Computed values

BaAgScSe2S (Cmcm)
functional: r²SCAN
field gradient Vzz (S): -1.33 ×10²¹ V/m²
field gradient's asymmetry (S): 0.62
quadrupole coupling size (S): 2.23 MHz
highest NQR line (S): 1.19 MHz

hexagonal CoLi8O6 (P63cm)
functional: r2SCAN+U
mean Bader charge (Li): 0.88 e
mean Bader charge (Co): 1.70 e
mean Bader charge (O): -1.46 e